Relaxed structures from a DFT study of Si on Hf's site next to W on Hf's site in HfO2 (P21/c)

They can include metastable forms and reference structures, such as a clean host or a free molecule. Learned potentials proposed many of the starting structures, and made any amorphous part.

A periodic cell (Hf46O96SiW, charge -2, net moment 2 μB), relaxed in HSE06:
144
Lattice="-4.2489 10.3633 -5.2169 4.2489 10.3633 5.2169 11.0918 -5.1816 -5.2374" pbc="T T T"
Hf 7.76 5.406 -8.929
O 6.164 6.521 -7.965
O 6.638 3.853 -7.73
O 6.67 9.024 -7.723
O 8.491 0.876 -7.073
O 3.353 6.077 -7.052
O 8.457 6.045 -7.035
O 8.484 11.239 -7.043
Hf 5.062 4.982 -6.76
Hf 5.086 10.146 -6.759
Hf 7.306 2.366 -6.32
Hf 2.141 7.63 -6.329
Hf 7.297 7.555 -6.316
O 9.033 -1.723 -6.056
O 3.893 3.483 -6.03
O 9.009 3.469 -6.026
O 3.922 8.637 -6.034
O 9.013 8.642 -6.03
O -1.261 8.661 -6.034
O 10.887 -3.92 -5.353
O 10.849 1.249 -5.362
O 5.732 1.264 -5.389
O 5.77 11.616 -5.352
O 10.836 11.613 -5.363
O 0.61 6.42 -5.344
O 5.748 6.432 -5.345
O 10.842 6.435 -5.325
O 6.219 3.929 -5.113
O 6.224 9.102 -5.111
O 0.7 11.794 -5.139
O 1.242 8.943 -4.915
O 8.071 1.692 -4.469
O 3.053 11.974 -4.473
O 2.992 6.825 -4.446
O 8.055 6.899 -4.429
O -2.127 12.096 -4.387
O 8.058 12.084 -4.432
Hf 9.768 7.988 -4.156
Hf 4.641 13.159 -4.157
Hf 9.762 -2.365 -4.15
Hf 4.673 2.821 -4.134
Hf 9.746 2.795 -4.147
Hf -0.433 8.015 -4.149
Hf 4.634 7.989 -4.147
W -0.407 13.169 -4.146
Hf 9.765 13.181 -4.148
Hf 6.844 0.201 -3.681
Hf 11.994 0.201 -3.714
Hf 1.771 5.406 -3.71
Hf 6.863 5.402 -3.695
Hf 11.974 5.395 -3.702
Hf 1.72 10.591 -3.732
Hf 6.871 10.581 -3.708
Hf 11.993 10.586 -3.741
Hf 6.859 15.779 -3.693
O 8.652 -0.838 -3.453
O 3.449 4.269 -3.368
O 8.581 4.306 -3.413
O -1.65 9.478 -3.396
O 3.485 9.475 -3.401
O 8.584 9.483 -3.425
O 3.455 14.637 -3.411
O 8.577 14.676 -3.428
O 5.48 1.493 -2.832
O 10.432 11.698 -2.763
O 6.013 -1.508 -2.719
O 10.434 1.344 -2.738
O 0.201 6.522 -2.736
O 5.306 6.536 -2.722
O 10.417 6.523 -2.726
O 0.144 11.703 -2.672
O 5.318 11.696 -2.731
O 5.241 16.826 -2.733
O 10.912 9.028 -2.555
O 0.654 14.177 -2.552
O 0.677 3.832 -2.485
O 5.788 3.93 -2.478
O 10.891 3.856 -2.496
O 5.803 9.042 -2.497
O 5.787 14.203 -2.499
O 0.636 9.047 -2.44
O 2.363 0.736 -1.785
O 7.649 0.855 -1.826
O 2.496 6.058 -1.806
O 7.637 6.093 -1.827
O 12.735 6.056 -1.827
O 2.499 11.25 -1.838
O 7.63 11.255 -1.832
O 2.477 16.393 -1.812
Si 3.766 -0.345 -1.633
Hf 4.204 10.146 -1.555
Hf 9.347 10.155 -1.554
Hf -0.91 15.306 -1.558
Hf -0.888 4.965 -1.534
Hf 4.228 4.975 -1.511
Hf 9.319 4.957 -1.523
Hf -0.904 10.156 -1.507
Hf 4.217 15.324 -1.531
Hf 6.402 2.319 -1.098
Hf 1.346 2.37 -1.064
Hf 11.555 2.378 -1.103
Hf 1.311 7.563 -1.089
Hf 6.449 7.571 -1.085
Hf 11.551 7.567 -1.11
Hf 1.311 12.725 -1.1
Hf 6.445 12.738 -1.096
Hf 1.3 17.897 -1.096
O 8.139 3.471 -0.811
O 13.271 3.471 -0.821
O 3.022 8.658 -0.799
O 8.131 8.701 -0.77
O 3.029 13.816 -0.81
O 3.078 3.438 -0.748
O 4.865 6.466 -0.123
O 9.988 6.451 -0.12
O 4.869 11.623 -0.134
O 10.472 9.127 0.008
O 0.249 3.916 0.107
O 10.466 3.932 0.102
O 5.37 3.961 0.103
O 0.224 9.103 0.139
O 5.332 9.109 0.101
O 0.245 14.287 0.079
O 5.35 14.278 0.112
O 0.232 19.473 0.114
O 2.054 6.91 0.802
O 7.194 6.881 0.782
O 12.308 6.897 0.765
O 2.062 12.071 0.79
O 7.194 12.051 0.804
O 2.076 17.251 0.77
Hf 3.771 7.983 1.078
Hf 8.938 8.001 1.086
Hf 3.778 13.168 1.073
Hf 6.01 5.398 1.502
Hf 5.973 10.576 1.489
O 2.597 4.319 1.801
O 2.595 9.489 1.809
O 2.618 14.673 1.795
O 7.651 9.417 1.898
O 4.429 6.496 2.476
O 4.409 11.694 2.464
O 4.882 9.003 2.705
Hf 3.36 10.151 3.688

A periodic cell (Hf46O96SiW, charge -3, net moment 1 μB), relaxed in HSE06:
144
Lattice="-4.2489 10.3633 -5.2169 4.2489 10.3633 5.2169 11.0918 -5.1816 -5.2374" pbc="T T T"
W 7.793 5.307 -8.722
O 6.123 6.514 -7.949
O 6.667 3.808 -7.724
O 6.651 9.032 -7.736
O 8.491 11.227 -7.078
O 8.484 0.871 -7.045
O 3.359 6.037 -7.026
O 8.516 6.089 -6.967
Hf 5.099 4.98 -6.767
Hf 5.065 10.147 -6.761
Hf 7.313 2.362 -6.31
Hf 2.183 7.55 -6.301
Hf 7.303 7.575 -6.322
O 8.965 -1.677 -6.027
O 9.034 3.448 -6.05
O 3.914 3.475 -6.025
O -1.192 8.642 -6.02
O 3.913 8.626 -6.029
O 9.016 8.669 -6.023
O 10.693 -3.783 -5.536
O 10.834 1.268 -5.351
O 0.728 11.51 -5.39
O 5.756 11.617 -5.355
O 10.862 11.622 -5.359
O 5.734 1.253 -5.345
O 0.637 6.414 -5.334
O 5.739 6.443 -5.34
O 10.836 6.455 -5.301
O 6.233 3.938 -5.136
O 1.128 9.049 -5.095
O 6.215 9.112 -5.12
O 8.046 1.726 -4.421
O 2.955 6.868 -4.416
O 8.023 6.937 -4.409
O 2.959 12.094 -4.417
O 8.071 12.077 -4.449
O -2.31 12.167 -4.388
Hf 9.782 -2.405 -4.165
Hf 4.671 2.803 -4.151
Hf 9.763 2.824 -4.169
Hf 4.655 13.172 -4.152
Hf 9.793 13.201 -4.165
Hf -0.436 7.977 -4.125
Hf 4.649 7.996 -4.133
Hf 9.763 7.989 -4.133
Hf 6.871 0.216 -3.695
Hf 11.937 0.243 -3.723
Hf 1.771 5.375 -3.686
Hf 6.872 5.401 -3.713
Hf 11.978 5.414 -3.711
Hf 1.717 10.624 -3.7
Hf 6.887 10.586 -3.714
Hf 11.983 10.586 -3.713
Hf 6.868 15.757 -3.701
O 8.591 -0.878 -3.427
O 8.596 4.334 -3.443
O -1.533 9.503 -3.425
O 3.479 9.497 -3.43
O 8.596 9.504 -3.416
O 3.492 14.689 -3.433
O 8.589 14.668 -3.423
O 3.452 4.243 -3.349
O 5.336 11.702 -2.752
O 5.293 1.332 -2.746
O 10.401 1.333 -2.743
O 0.206 6.483 -2.725
O 5.293 6.498 -2.721
O 10.396 6.52 -2.721
O 10.42 11.699 -2.749
O 5.307 16.883 -2.726
O 5.795 3.835 -2.556
O 0.27 11.6 -2.586
O 5.782 -1.34 -2.491
O 0.668 3.822 -2.508
O 10.892 3.842 -2.517
O 0.728 8.979 -2.497
O 5.804 9.018 -2.516
O 10.908 9.032 -2.501
O 5.79 14.212 -2.509
O 0.772 14.337 -2.359
O 2.498 0.887 -1.812
O 7.615 0.865 -1.821
O 2.512 6.03 -1.795
O 7.606 6.039 -1.814
O 12.695 6.049 -1.83
O 7.628 11.241 -1.822
O 2.588 11.293 -1.829
O 2.53 16.458 -1.814
Hf 4.222 10.147 -1.553
Hf 4.232 -0.216 -1.511
Hf -0.904 4.956 -1.524
Hf 4.267 4.954 -1.507
Hf 9.328 4.956 -1.533
Hf 9.339 10.142 -1.531
Hf -0.831 10.165 -1.525
Hf -0.848 15.313 -1.515
Hf 4.208 15.336 -1.539
Hf 1.224 2.323 -1.143
Hf 6.396 2.384 -1.054
Hf 11.566 2.363 -1.115
Hf 1.339 7.54 -1.092
Hf 6.431 7.544 -1.079
Hf 11.536 7.559 -1.087
Hf 1.305 12.742 -1.125
Hf 6.448 12.743 -1.1
Hf 1.338 17.941 -1.092
O 8.195 3.428 -0.835
O 13.263 3.466 -0.829
O 3.049 8.645 -0.811
O 8.15 8.632 -0.818
O 3.064 13.828 -0.813
O 2.978 3.483 -0.666
O 9.964 6.426 -0.113
O 4.826 6.468 -0.115
O 4.892 11.619 -0.146
O 5.487 4.028 -0.025
O 10.489 3.923 0.098
O 0.221 3.954 0.104
O 0.26 9.122 0.105
O 5.36 9.112 0.103
O 10.442 9.102 0.119
O 5.376 14.281 0.106
O 0.222 19.515 0.094
O 0.224 14.288 0.151
O 2.064 6.897 0.808
O 7.156 6.896 0.798
O 12.276 6.906 0.796
O 2.072 12.08 0.784
O 7.198 12.075 0.779
O 2.064 17.278 0.808
Si 3.152 2.935 0.926
Hf 3.782 13.168 1.049
Hf 3.79 7.994 1.083
Hf 8.876 7.975 1.081
Hf 5.958 5.333 1.511
Hf 6.021 10.578 1.494
O 2.582 4.245 1.788
O 2.6 9.494 1.801
O 7.727 9.492 1.79
O 2.614 14.674 1.799
O 4.44 11.668 2.426
O 4.419 6.527 2.491
O 4.924 9.034 2.709
Hf 3.349 10.159 3.693

A periodic cell (Hf46O96SiW, charge -2, net moment 2 μB), relaxed in HSE06:
144
Lattice="-4.2489 10.3633 -5.2169 4.2489 10.3633 5.2169 11.0918 -5.1816 -5.2374" pbc="T T T"
O 5.982 6.671 -7.759
O 6.713 9.077 -7.734
O 6.471 3.69 -7.644
O 8.49 0.875 -7.064
O 8.609 6.106 -7.104
O 8.501 11.268 -7.059
O 3.309 6.023 -7.02
Hf 5.114 4.979 -6.788
Hf 5.099 10.128 -6.777
Hf 7.307 2.377 -6.34
Hf 2.195 7.549 -6.314
Hf 7.281 7.54 -6.33
O 9.033 3.488 -6.073
O 8.974 -1.664 -6.02
O 3.884 3.491 -5.998
O 3.907 8.638 -6.025
O -1.208 8.654 -6.009
O 9.01 8.666 -6.03
O 10.721 -3.772 -5.538
O 5.744 1.258 -5.354
O 10.854 1.267 -5.362
O 5.733 11.609 -5.354
O 0.614 6.444 -5.331
O 5.732 6.418 -5.267
O 10.846 6.429 -5.34
O 0.634 11.62 -5.333
O 10.863 11.55 -5.35
O 6.224 3.923 -5.084
O 1.11 9.105 -5.11
O 6.224 9.09 -5.135
O 8.057 6.865 -4.464
O 8.06 12.069 -4.45
O 8.061 1.719 -4.432
O 2.927 6.9 -4.411
O -2.12 12.048 -4.392
O 2.935 12.08 -4.43
Hf 4.659 2.813 -4.153
Hf 9.752 2.829 -4.182
Hf 9.757 7.972 -4.161
Hf 9.785 13.219 -4.153
Hf 9.817 -2.451 -4.136
Hf -0.457 7.984 -4.139
Hf 4.659 7.973 -4.145
Hf -0.441 13.188 -4.129
Hf 4.651 13.166 -4.149
Hf 6.9 0.206 -3.713
Hf 11.981 0.224 -3.719
Hf 1.758 5.39 -3.693
Hf 6.859 5.393 -3.699
Hf 11.983 5.401 -3.708
Hf 1.765 10.572 -3.698
Hf 6.887 10.583 -3.728
Hf 11.983 10.57 -3.729
Hf 6.865 15.763 -3.707
Si -2.886 10.701 -3.56
O 8.607 -0.889 -3.424
O 3.467 4.297 -3.394
O 8.57 4.298 -3.418
O 3.487 9.495 -3.433
O 8.572 9.458 -3.42
O -1.472 9.615 -3.371
O 3.473 14.672 -3.427
O 8.546 14.682 -3.426
O 10.415 1.347 -2.757
O 10.419 11.619 -2.773
O 5.32 11.69 -2.754
O 5.321 1.329 -2.737
O 0.199 6.521 -2.73
O 5.294 6.515 -2.702
O 10.396 6.505 -2.745
O 0.208 11.695 -2.693
O 5.277 16.884 -2.736
O 5.794 -1.338 -2.505
O 0.67 3.834 -2.491
O 5.776 3.844 -2.489
O 10.887 3.852 -2.545
O 0.737 9.033 -2.488
O 5.794 9.02 -2.525
O 10.899 9.007 -2.523
O 0.68 14.209 -2.494
O 5.769 14.202 -2.511
O 12.71 6.074 -1.855
O 2.517 0.88 -1.828
O 7.625 0.863 -1.822
O 2.5 6.047 -1.806
O 7.618 6.059 -1.817
O 2.532 11.244 -1.829
O 7.628 11.242 -1.839
O 2.497 16.397 -1.804
Hf 4.236 10.149 -1.551
Hf 9.349 10.15 -1.555
Hf 4.218 -0.215 -1.531
Hf -0.906 4.95 -1.513
Hf 4.212 4.954 -1.513
Hf 9.333 4.966 -1.546
W -0.811 10.157 -1.541
Hf -0.899 15.321 -1.519
Hf 4.211 15.331 -1.534
Hf 1.297 2.341 -1.077
Hf 6.445 2.365 -1.103
Hf 11.553 2.383 -1.106
Hf 1.33 7.555 -1.092
Hf 6.438 7.558 -1.095
Hf 11.566 7.559 -1.098
Hf 1.328 12.721 -1.082
Hf 6.462 12.747 -1.104
Hf 1.289 17.954 -1.088
O 3.037 3.466 -0.775
O 8.149 3.459 -0.822
O 13.133 3.567 -0.792
O 3.057 8.647 -0.817
O 8.151 8.65 -0.814
O 3.048 13.817 -0.813
O 4.891 11.623 -0.151
O 4.872 6.436 -0.109
O 9.977 6.443 -0.133
O 0.113 19.308 -0.091
O 0.255 3.938 0.117
O 5.367 3.928 0.111
O 10.434 3.928 0.094
O 0.236 9.136 0.059
O 5.365 9.111 0.073
O 10.459 9.114 0.098
O 0.252 14.243 0.114
O 5.353 14.292 0.11
O 2.07 6.92 0.793
O 7.18 6.907 0.795
O 12.284 6.904 0.789
O 2.087 12.062 0.784
O 7.202 12.072 0.774
O 2.057 17.305 0.822
Hf 3.793 8.002 1.074
Hf 8.905 7.992 1.068
Hf 3.799 13.164 1.075
Hf 6.009 5.408 1.532
Hf 6.017 10.576 1.495
O 2.627 4.325 1.797
O 2.6 9.479 1.811
O 7.737 9.488 1.803
O 2.623 14.664 1.799
O 4.475 11.684 2.431
O 4.438 6.532 2.492
O 4.954 9.044 2.648
Hf 3.367 10.15 3.712
